When monoclinic ordered Sn₀.₂₅Si₀.₅Ge₀.₂₅O₂ (space group Pm, monoclinic) is calculated with PW91 (remark: doubtful: it includes the strain energy of another functional's geometry), the formation energy referenced to the P2/m phases of SnSi₃O₈ and SnGe₃O₈ is 11.58 meV atom⁻¹.